{"formula": "Rh diffusion in bulk hcp Ru", "xc": "PBEsol", "remark": "the same calculation in r2SCAN missed its lab check", "E_m of the substitutional Rh–Ru vacancy pair [eV]": 2.47}